Calculated properties

Compound  System  Theory  Remark  Result
bare W(110) surface  reaction CF3C2H4SH → C3H4F3S* + H* (by C-H scission), 1.13 nm² supercell  r2SCAN+rVV10  not checked against measurements  E(adsorbed products) − E(separated reactants), with the surface annealed -2.77 eV
amorphous SiO2 with 4.1 OH per nm²  reaction O-H* + SiPh(OMe)3 → O-SiPh(OMe)2* + MeOH (SiPh(OMe)3 = trimethoxy(phenyl)silane), 1.45 nm² cell  rev-vdW-DF2//r2SCAN+rVV10  not checked against measurements; one patch of a glass that a learned potential made; the slab has a lower form  reaction energy from the separated reactants to the adsorbed products -1.30 eV; reaction energy from the separated reactants to the separated products -0.85 eV; reaction energy for desorption of the gaseous product 0.46 eV
breakup of surface-bound SiF₂I₂ into surface-bound SiF₂I and I fragments on (021)-oriented, Si-terminated C49 TiSi₂ (crystal axes chosen so that a < c < b)  -  optB88-vdW//rev-vdW-DF2  not checked against measurements; a pose with a barely broken bond is lower  ΔE_rxn (species adsorbed separately) -1.36 eV
the reaction TiCpCl3* + AlH2* → TiCpCl2* + AlH2Cl* on Al-terminated γ-TiAl(110)  -  optB88-vdW//rev-vdW-DF2  this method puts whole depositions too far uphill; a bond is so stretched that an adsorbate may be little more than its pieces  ΔE_rxn (species adsorbed separately) -1.20 eV